## 3C-silicon carbide (F-43m, no. 216), B(Si)–C(Si) pair, 3C polytype, charge 0, spin 1/2, about Cs symmetry, nucleus: Si with 4 C at 1.87 to 1.91 Å, 1.91 Å from the atom with the most spin, mean of 2 alike
HSE06 results
remark: the isotropic part lacks core polarization
²⁹Si isotropic hyperfine coupling constant: 30.5 MHz
axial component b of the ²⁹Si hyperfine tensor (A∥ = a + 2b): 0.87 MHz

## quartz (silica) (P3221, no. 154), S(O)–Zr(Si) pair, charge +3, spin 1/2, about C1 symmetry, nucleus: Si with 3 O at 1.59 Å and 1 S at 2.34 Å, 2.34 Å from the atom with the most spin
HSE06 results
remark: the isotropic part lacks core polarization
²⁹Si isotropic hyperfine coupling constant: 19.9 MHz
axial component b of the ²⁹Si hyperfine tensor (A∥ = a + 2b): 0.70 MHz

## hexagonal La2O3 (P-3m1), N on O's site next to Si on La's site, charge +3, spin 1/2, on the O site with 4 La at a mean 2.39 Å, about C1 symmetry, nucleus: Si with 3 O at 1.63 to 1.64 Å and 1 N at 1.82 Å, part of the defect, 1.82 Å from the atom with the most spin
DD-PBE0 on HSE06 geometries results
remark: the isotropic part lacks core polarization
²⁹Si isotropic hyperfine coupling constant: 24.7 MHz
axial component b of the ²⁹Si hyperfine tensor (A∥ = a + 2b): -1.04 MHz

## beta-Si3N4 (P63/m), C on Si's site next to Ti on Si's site, charge -3, spin 1/2, about C1 symmetry, nucleus: Si with 4 N at 1.67 to 1.76 Å, 3.32 Å from the atom with the most spin
PBEsol on HSE06 geometries results
remark: the isotropic part lacks core polarization
²⁹Si isotropic hyperfine coupling constant: -30.4 MHz
axial component b of the ²⁹Si hyperfine tensor (A∥ = a + 2b): -1.59 MHz

## c-silicon, point defect W(Si), charge -1, spin 1/2, about D2d symmetry, nucleus: Si with 4 Si at 2.35 to 2.36 Å, 3.88 Å from the atom with the most spin, mean of 8 alike
PBEsol on HSE06 geometries results
remark: the isotropic part lacks core polarization
²⁹Si isotropic hyperfine coupling constant: -7.39 MHz
axial component b of the ²⁹Si hyperfine tensor (A∥ = a + 2b): -0.85 MHz

## sinoite (disilicon dinitride oxide), point defect Cr(Si), charge 0, spin 1, about C1 symmetry, nucleus: Si with 1 O at 1.62 Å and 3 N at 1.71 to 1.73 Å, 3.0 Å from the atom with the most spin
r2SCAN on HSE06 geometries results
remark: the isotropic part lacks core polarization
²⁹Si isotropic hyperfine coupling constant: -11.0 MHz
axial component b of the ²⁹Si hyperfine tensor (A∥ = a + 2b): -1.10 MHz

## hafnon (hafnium silicate), Si(Hf)–Si(Hf) pair, charge +1, spin 1/2, about C1 symmetry, nucleus: Si with 4 O at 1.59 to 1.68 Å, part of the defect, 3.97 Å from the atom with the most spin
HSE06 results
remark: the isotropic part lacks core polarization
²⁹Si isotropic hyperfine coupling constant: 0.01 MHz
axial component b of the ²⁹Si hyperfine tensor (A∥ = a + 2b): -0.21 MHz

## zinc-blende Si0.5Ge0.5 (F-43m, no. 216), point defect Pt(Si), an ordered alloy, charge +1, spin 1/2, about C3v symmetry, nucleus: Si with 4 Ge at 2.40 Å, 7.92 Å from the atom with the most spin, mean of 3 alike
HSE06 results
remark: sensitive to the k-mesh; rough, as it's sensitive to the k-mesh; the isotropic part lacks core polarization
²⁹Si isotropic hyperfine coupling constant: -3.42 MHz
axial component b of the ²⁹Si hyperfine tensor (A∥ = a + 2b): -1.24 MHz

## ordered Hf0.5Zr0.5O2 (Pc, no. 7), C(O)–Si(Hf) pair, polar orthorhombic phase, Hf and Zr in alternate (001) planes, charge -1, spin 1/2, on the O site with 2 Hf and 2 Zr at a mean 2.19 Å, about C1 symmetry, nucleus: Si with 3 O at 1.67 to 1.74 Å and 1 C at 1.87 Å, part of the defect, 1.87 Å from the atom with the most spin
DD-PBE0 on HSE06 geometries results
remark: this charge is never the stable one; the isotropic part lacks core polarization
²⁹Si isotropic hyperfine coupling constant: 42.6 MHz
axial component b of the ²⁹Si hyperfine tensor (A∥ = a + 2b): 1.02 MHz

## 3C-gallium phosphide, Si(Ga)–Te(P) pair, charge +1, spin 1/2, about C3v symmetry, nucleus: Si with 3 P at 2.24 Å and 1 Te at 2.87 Å, part of the defect and with the most spin
r2SCAN on HSE06 geometries results
remark: this charge is never the stable one; the isotropic part lacks core polarization
²⁹Si isotropic hyperfine coupling constant: -270 MHz
axial component b of the ²⁹Si hyperfine tensor (A∥ = a + 2b): -46.7 MHz